Simulation summary

InGaZnO$_{4}$ in the R3m structure with 25% Hf occupancy of the Zn positions (dopant density 3.1×10²¹ cm⁻³), Ga and Zn ordered into separate layers, periodic impurities in the neutral charge state, lattice vectors from r2SCAN before doping, SOC off | r²SCAN (remark: not checked against measurements) | impurity scattering potential for electrons (rms matrix element times cell volume) at q = 1.12 Å⁻¹ and 2.69 eV from the conduction band edge: 23 eV Å³
3C-SiC (F-43m) at a substitutional N doping level of 4.5×10²⁰/cm³ (0.926% of C sites), neutral dopants in a periodic supercell, undoped r2SCAN lattice parameters, without SOC | LAK on r2SCAN geometries (remark: not checked against measurements) | impurity scattering potential for electrons (rms matrix element times cell volume) at q = 1.44 Å⁻¹ and 0.00 eV from the conduction band edge: 48 eV Å³
SnO$_{2}$ (P42/mnm) heavily doped with Ge to 1.7×10²¹ cm⁻³ (6.25% substitution of Sn), neutral dopants in a periodic supercell, undoped r2SCAN lattice parameters, without SOC | LAK on r2SCAN geometries (remark: not checked against measurements) | impurity scattering potential for electrons (rms matrix element times cell volume) at q = 0.82 Å⁻¹ and 1.90 eV from the conduction band edge: 10 eV Å³
ZnO (P63mc) with Nb on 6.25% of the Zn sites (2.6×10²¹ cm⁻³), periodic array of neutral dopants, at the undoped r2SCAN lattice, no spin-orbit coupling | LAK on r2SCAN geometries (remark: not checked against measurements) | impurity scattering potential for electrons (rms matrix element times cell volume) at q = 0.60 Å⁻¹ and 1.05 eV from the conduction band edge: 11 eV Å³
SnO$_{2}$ (P42/mnm) heavily doped with Pb to 1.1×10²¹ cm⁻³ (4.17% substitution of Sn), neutral dopants in a periodic supercell, undoped r2SCAN lattice parameters, without SOC | LAK on r2SCAN geometries (remark: not checked against measurements) | impurity scattering potential for electrons (rms matrix element times cell volume) at q = 0.65 Å⁻¹ and 1.50 eV from the conduction band edge: 210 eV Å³
β polymorph of Ga$_{2}$O$_{3}$ (C2/m) with 9.5×10²⁰ tungsten atoms per cm³ in place of 2.5% of its gallium atoms, neutral dopants periodically arranged on sites with 6-fold oxygen coordination, undoped lattice constants from r2SCAN, SOC omitted | TASK on r2SCAN geometries (remark: not checked against measurements) | impurity scattering potential for electrons (rms matrix element times cell volume) at q = 0.67 Å⁻¹ and 1.19 eV from the conduction band edge: 32 eV Å³
F-43m InAs with [Al_In] = 1.1×10²¹ cm⁻³ (6.25% of In sites), periodically repeated neutral impurity, at the pure host's r2SCAN+rVV10 lattice constants, SOC not included | r²SCAN (remark: not checked against measurements) | impurity scattering potential for electrons (rms matrix element times cell volume) at q = 1.03 Å⁻¹ and 1.19 eV from the conduction band edge: 16 eV Å³
F-43m InAs with [Bi_As] = 1.1×10²¹ cm⁻³ (6.25% of As sites), periodically repeated neutral impurity, at the pure host's r2SCAN+rVV10 lattice constants, SOC not included | HSE06 on r2SCAN geometries (remark: not checked against measurements) | impurity scattering potential for electrons (rms matrix element times cell volume) at q = 1.03 Å⁻¹ and 1.19 eV from the conduction band edge: 27 eV Å³
SiGe (F-43m) at a substitutional Sb doping level of 2.2×10²⁰ cm⁻³ (Ge-site dopant fraction x = 0.926%), ordered alloy, neutral dopants in a periodic supercell, undoped r2SCAN lattice parameters, without SOC | TASK on r2SCAN geometries (remark: not checked against measurements) | impurity scattering potential for electrons (rms matrix element times cell volume) at q = 0.38 Å⁻¹ and 0.00 eV from the conduction band edge: 45 eV Å³
SiGe (F-43m) at a substitutional Bi doping level of 2.2×10²⁰ cm⁻³ (Si-site dopant fraction x = 0.926%), ordered alloy, neutral dopants in a periodic supercell, undoped r2SCAN lattice parameters, without SOC | TASK on r2SCAN geometries (remark: not checked against measurements) | impurity scattering potential for electrons (rms matrix element times cell volume) at q = 0.38 Å⁻¹ and 0.00 eV from the conduction band edge: 94 eV Å³
hexagonal ZnO (P63mc) with In substituting for 6.25% of the Zn atoms (2.6×10²¹ cm⁻³), neutral dopants in a periodic supercell, undoped r2SCAN lattice parameters, without SOC | TASK on r2SCAN geometries (remark: not checked against measurements) | impurity scattering potential for electrons (rms matrix element times cell volume) at q = 0.60 Å⁻¹ and 1.05 eV from the conduction band edge: 110 eV Å³
InGaZnO$_{4}$ in the R3m structure with 11.1% Si occupancy of the Ga positions (dopant density 1.4×10²¹ cm⁻³), Ga and Zn ordered into separate layers, periodic impurities in the neutral charge state, lattice vectors from r2SCAN before doping, SOC off | HSE06 on r2SCAN geometries (remark: not checked against measurements) | impurity scattering potential for electrons (rms matrix element times cell volume) at q = 0.73 Å⁻¹ and 1.51 eV from the conduction band edge: 18 eV Å³